First-principles data

At the Boltzmann equation in PET-MAD, on a structure that the potential relaxed and DFT didn't level, CdAlSbTe (R3m) (temperature: 300) shows a coherence fraction κC/κL at 300 K (MLIP, BTE) of 0.62 %, a fraction of the scattering of heat-carrying phonons arising from four-phonon (4ph) processes at 300 K in a Boltzmann transport calculation with a machine learning interatomic potential (MLIP) of 20.9 %, a κ-weighted median phonon MFP (MLIP, BTE, 300 K) of 62.9 nm, a phonon thermal conductivity along a at 300 K from the BTE with MLIP force constants of 8.79 W m-1 K-1, a MLIP-BTE κl ∥ b at 300 K of 8.79 W m-1 K-1 and a c-axis κ_lat at 300 K from Boltzmann transport with a machine-learned force field of 6.59 W m-1 K-1.

At the Boltzmann equation in PET-MAD, on a structure that the potential relaxed and DFT didn't level, calcium orthostannate (Ca2SnO4) (Pbam) (temperature: 300) shows a coherence fraction κC/κL at 300 K (MLIP, BTE) of 3.37 %, a fraction of the scattering of heat-carrying phonons arising from four-phonon (4ph) processes at 300 K in a Boltzmann transport calculation with a machine learning interatomic potential (MLIP) of 4.6 %, a κ-weighted median phonon MFP (MLIP, BTE, 300 K) of 28.0 nm, a phonon thermal conductivity along a at 300 K from the BTE with MLIP force constants of 8.16 W m-1 K-1, a MLIP-BTE κl ∥ b at 300 K of 7.74 W m-1 K-1 and a c-axis κ_lat at 300 K from Boltzmann transport with a machine-learned force field of 16.97 W m-1 K-1.